Calculated properties

Q: What does r2SCAN give for the Sr-La-Ga compound SrLa₂Ga₄ (Immm)?
A: The calculated VBM–CBM gap is 0.0 eV.

Task: estimate the HSE06 result for K2NaNbSe4 (I-42m).
Answer: calculated VBM–CBM gap 2.3 eV

Task: estimate the HSE06 result for C₁₆H₁₅NO₅S (P-1).
Answer: calculated VBM–CBM gap 3.7 eV

Task: estimate the HSE06 result for Li₂GdIO₆ (R-3).
Answer: calculated VBM–CBM gap 4.8 eV

Task: estimate the r2SCAN result for Pb₂ZrTiO₆ (lead zirconium titanium oxide) (R3).
Answer: calculated VBM–CBM gap 3.1 eV

Q: What does HSE06 give for LaMn₃Ti₄O₁₂ (lanthanum manganese titanium oxide) (Im-3)?
A: The calculated VBM–CBM gap is 0.0 eV.

Task: estimate the HSE06 result for K₂MoO₃(C₂O₄)·H₂O (P2₁/c).
Answer: calculated VBM–CBM gap 4.5 eV

Task: estimate the r²SCAN+rVV10 result for Tl₂PdBr₂Cl₂ (Cmmm).
Answer: calculated VBM–CBM gap 0.7 eV

Q: What does HSE06 give for K₂Zn₂Si₈O₁₉ (C2)?
A: The calculated VBM–CBM gap is 6.2 eV.

Task: estimate the r2SCAN result for CrP₄ (chromium phosphide) (Cc).
Answer: calculated VBM–CBM gap 0.0 eV

Task: estimate the r²SCAN+rVV10 result for K₂SnGeCl₆ (R3).
Answer: calculated VBM–CBM gap 2.6 eV

Task: estimate the HSE06 result for AgAl₄Se₇ (silver aluminum selenide) (Pmn2₁).
Answer: calculated VBM–CBM gap 0.4 eV